Simulation summary

| Compound | Space group | Case | Functional | Remark | Result |
|---|---|---|---|---|---|
| O vacancy in amorphous In–Zn–O with a cation ratio In:Zn of 1:5 | - | 150-atom sample no. 6, Fermi level at the conduction band minimum, against ½O2 | DD-PBE0 | a learned potential made the glass; not checked against measurements; corrected for the glass's own relaxation | formation energy at the most stable site (charge +2) 2.57 eV; formation energy at the most stable site (charge 0) 2.45 eV |
| one Re atom on free-standing monolayer h-BN with a four-atom hole (one N and its three neighbours) | - | where it lands | r²SCAN+rVV10 | this method missed its lab check | distance from the sheet's mid-plane 0.02 Å |
| 2H-MoS2 | P63/mmc | Zr on the Mo site (ZrMo) | r²SCAN+rVV10 | the spin is unsure | unpaired electrons (charge 0) 0.0; unpaired electrons (charge -1) 1; unpaired electrons (charge -2) 0.0; local moment on the Zr atom (charge -1, in its PAW sphere) 0.06 μB |
| bare Mo(110) | - | ordered monolayer of the sulfonic acid C18H38O3S (R-SO3H → RSO3* + ½ H2, R = octadecyl), 4.09 molecules per nm², 2 per cell | optB88-vdW on rev-vdW-DF2 geometries | not checked against measurements | reaction energy per molecule (from the uncoated surface and the gas, negative if favourable) -4.63 eV |